- ScPdZn in Cmcm, r2SCAN structure, axes a < c < b: hybrid DFT (HSE06) resistivity–mean free path product for transport along a, constant-λ approximation 10.1 ×10⁻¹⁶ Ω m², ρ₀λ product along b (constant mean free path approximation) 13.0 ×10⁻¹⁶ Ω m², ρλ along the c axis at constant λ 14.7 ×10⁻¹⁶ Ω m², resistivity-mean free path product ρλ in the constant-λ approximation (from the orientationally averaged conductivity) 12.3 ×10⁻¹⁶ Ω m²
- bare RuAl(110), F atom (bonded to Mo, and to Al of the surface; F-Mo 2.26 Å, F-surface Al 1.81 Å; one of 2 alike) of intact adsorbed MoF6, coverage 1.00 per nm²: r²SCAN ΔSCF on r²SCAN+rVV10 geometries (remark: its lab check passed, but had no case like this; partly dissociated, with a bond stretched by over 18%; at best metastable, as a reacted form is lower) F 1s binding energy (referenced to the Fermi level, calibrated to one measured line) 684.23 eV
- gaseous LaBr2, name: lanthanum dibromide: ωB97X-D3(BJ) centre-to-ligand La–Br distance 2.699 Å, angle between two La–Br bonds 118 deg
- reaction Ru(acac)2(CO)2(g) + SiH4(g) → RuSi(s) + 2 CH3CHO(g) + 2 C2H4(g) + 4 CO(g) + H2(g), acac: acetylacetonate: CCSD(T) with measured sublimation enthalpies and rev-vdW-DF2's formation energy of the solid 298 K reaction enthalpy 2.76 eV
- the reaction NHN* → NH* + N* on Ru(10-11): rev-vdW-DF2 d_TS(N–N) of the breaking bond 1.85 Å, magnitude of the imaginary vibrational wavenumber at the saddle point, slab kept rigid 572 cm^-1, q_ads(TS), net Bader charge -1.07 e, ZPE correction to E_a,fwd -0.07 eV
- rhombohedral InGaZnO4 (R3m) with Sn substituting for 25% of the In (3.1×10²¹ dopants per cm³), crystal with Ga and Zn in separate layers, periodic array of neutral dopants, at the undoped r2SCAN lattice, no spin-orbit coupling: HSE06 on r²SCAN geometries (remark: not checked against measurements; the Fermi level is uncertain) penetration of the Fermi level into the conduction band 2.100 eV
- HfZrO4 in Pc, La on Zr's site, polar orthorhombic phase, Hf and Zr in alternate (001) planes, charge -1: DFT (r2SCAN) (remark: such values missed their lab check) ΔE_B(O 1s) w.r.t. perfect bulk (initial-state approx., 1 atom, 3.0 Å from defect center) -0.01 eV, ΔE_B(O 1s) w.r.t. perfect bulk (initial-state approx., 1 atom, 3.5 Å from defect center) -0.10 eV, ΔE_B(O 1s) w.r.t. perfect bulk (initial-state approx., 1 atom, 3.6 Å from defect center) -0.12 eV, ΔE_B(O 1s) w.r.t. perfect bulk (initial-state approx., 1 atom, 4.6 Å from defect center) -0.30 eV
- bixbyite In2O3 in Ia-3, Te on O's site, charge +2, atom: O with 1 Te at 1.97 Å and 3 In at 2.24 to 2.40 Å, 2.0 Å from the defect: HSE06 ΔSCF on r²SCAN geometries (remark: such values missed their lab check) O 1s binding energy shift with respect to the pristine bulk 1.89 eV
- gas-phase reaction MoCpMe(CO)3 + NH3 → MoMe(NH2)(CO)3 + CpH: ωB97M(2)//PBE0-D3(BJ) (remark: not checked against measurements) ΔH_rxn at 298 K 234.1 kJ/mol
- wurtzite ZnO alloyed with Li and Sc at 16.7% and 16.7% of the cation sites, respectively, stress-free, one quasi-random Zn32Li8Sc8O48 cell: DFT (PBEsol) (remark: not checked against measurements) unit-cell edge length a 3.297 Å, unit-cell parameter c 4.985 Å
- amorphous TiO2 with 4.1 OH per 100 Å² of surface, reaction O-[C3H9Si]* + MoCl5 → O-MoCl4* + [C3H9Si]Cl at a full inhibitor layer of (dimethylamino)trimethylsilane (bound by SiMe3(NMe2) + H* → SiC3H9* + C2H7N; 3.4 per nm²), 1.46 nm² cell, gas at 10 Pa: transition-state theory on r²SCAN+rVV10 (remark: not checked against measurements; a surface atom is drawn up, over an unknown barrier; an unconfirmed saddle; one patch of a glass that a learned potential made; other bonds change too; with estimated vibrations) log₁₀ of the net reaction rate per surface site (s⁻¹) at 250 °C, side reactions ignored -5.0, log₁₀ of the net reaction rate per surface site (s⁻¹) at 400 °C, side reactions ignored -4.2, log₁₀ of the net reaction rate per surface site (s⁻¹) at 550 °C, side reactions ignored -3.6
- the reaction MoO2(acac)* → MoO(acac)* + O* on Mo(111), acac: acetylacetonate: optB88-vdW//rev-vdW-DF2 (remark: this method puts whole depositions too far uphill) reaction energy with each species adsorbed separately -0.08 eV
- In-Ga-O in the amorphous phase (In:Ga at. ratio 1:2), O atom (bonded to 3 Ga; 2.84 Å from the defect) at an O vacancy holding one H (charge -1; as H on metal; the missing O was bonded to 2 In and 1 Ga; nearest metals Ga at 1.5 Å, In at 2.0 Å, In at 2.4 Å, Ga at 3.0 Å and Ga at 3.4 Å): HSE06 on r²SCAN geometries (remark: such values missed their lab check; a learned potential made the glass; metals trap two of the electrons, and in HSE06 such forms are almost never as stable as charge +1) ¹⁷O NMR quadrupolar coupling parameter C_Q 6.36 MHz
- interstitial O2 in amorphous InGaZnO_x (In:Ga:Zn = 2:1:2), charge -1, as a superoxide ion, with O bonded to Zn at 2.23 Å, and O bonded to Zn at 2.08 Å, Zn at 2.17 Å: DFT (r2SCAN) (remark: a learned potential made the glass) bond length d(O-O) 1.327 Å, highest harmonic LVM wavenumber of the defect in a rigid host 1147 cm^-1, average partial charge of that oxygen from Bader analysis -0.43 e
- α-Al2O3 (0001) (hydroxylated, bridging OH: 15.3 nm⁻²), O atom (in C12H27HfO3; bonded to C and Hf; accepting an H bond from O; O-C 1.41 Å, O-Hf 2.01 Å) of the adsorbed product of the step O-H* + Hf(OtBu)4 → O-Hf(OtBu)3* + tBuOH, coverage 0.73 per nm²: r²SCAN+rVV10 (remark: the product may have lower forms) H···A distance as acceptor A in O–H···A 2.19 Å, height along the surface normal, measured from the adsorbate-free slab's topmost heavy atom 2.4 Å
- cubic tungsten in Im-3m, #229, in uniaxial strain normal to (110), lateral lattice held: DFT (r2SCAN) (remark: not checked against measurements; in r2SCAN an instability sets in before the peak) theoretical strength σ_th without Poisson contraction (uniaxial strain, first Cauchy stress peak) 56.1 GPa, ε_eng at peak tensile stress 27 %, ideal strength divided by the uniaxial-strain modulus 0.104